Calculated properties

| compound | symmetry | system | measured | theory | remark | result |
|---|---|---|---|---|---|---|
| SnCuPF | P4/mmm, #123 | - | - | AM05 | - | bulk modulus 78 GPa |
| iron monosulfide | P4/nmm, #129 | - | FeS (α, P-62c): formation enthalpy -100 kJ/mol (298 K) | LDA | - | formation energy -0.7 eV/atom |
| RhCuAl₄ (100) surface | I422, #97 | thickness t = 6.0 Å | - | PET-OMAD-S (machine-learned potential) | - | surface energy 1.7 J/m2 |
| ordered NbAs₁.₅P₀.₅ | C2/m, #12 | - | - | LDA (VWN) | - | theoretical band gap 0.0 eV |
| magnesium monoxide | - | (101̄0) thin film, thickness ~12 Å, Zn replacing the outermost Mg atoms | - | PBE | - | theoretical smallest direct gap 2.627 eV |
| Ba₃Al₂TiO₈ | Cm, #8 | neutral V_{O} center (site 8 of 8), 28 atoms per supercell, pure elements as reference | - | PBEsol | - | formation energy 5.8 eV |
| MnFe₂Co | Imma, #74 | - | - | PBE | doubtful: it includes the strain energy of another functional's geometry | energy of mixing from MnFe3 and MnCo3 in the P4/mmm structure -32.29 meV/atom |
| marcasite-type ruthenium diarsenide (010) surface | - | thickness t = 12.3 Å | - | PBEsol | - | mean distance to the nearest neighbour 2.403 Å; distance between the film's outermost nuclei 11.00 Å; shortest distance between two atoms 2.307 Å |
| ordered W₀.₅Mo₀.₅Si₂ | Cmmm, #65 | - | - | PBE | - | shear modulus (Hill average) 185.3 GPa; Young's modulus (Hill average) 430.6 GPa |
| InAl₂N₃ | Cmc2₁, #36 | C_{N} center (3-fold site), doped with 16.7% carbon | - | PBE | - | lattice constant a 9.865 Å; lattice constant b 5.683 Å; lattice constant c 5.356 Å; mean distance from the doped site to its 3 nearest neighbours 1.996 Å; change in volume per atom 2.875 % |
| Ti2N2O | Cmc21 | neutral N vacancy, 30-atom cell | - | PBE | - | net spin moment of the cell 1 μB; largest spin moment on one atom 0.117 μB |
| TaVC₂ (110) surface | P4/mmm, #123 | thickness t = 6.5 Å | - | PBEsol | - | surface energy 1.6 J/m2 |